Simulation summary

Calculations on Ca-substituted ZnO in the rocksalt structure (Ca cation-site fraction 8.33%) (fully relaxed, single Zn$_{44}$Ca$_{4}$O$_{48}$ SQS) with HSE06 on r²SCAN+rVV10 geometries (remark: the same calculation in r2SCAN+rVV10 missed its lab check) yield an energy relative to the wurtzite phase of 222.4 meV per formula unit.
Calculations on interstitial Nb in diamond cubic Si (Fd-3m) (charge +1, spin 1, about C3v symmetry, nucleus: Si with 4 Si at 2.33 to 2.36 Å, 4.82 Å from the atom with the most spin, mean of 3 alike) with PBEsol on HSE06 geometries (remark: sensitive to the k-mesh) yield a net spin on the atom (in its Voronoi cell) of 0.024 electrons.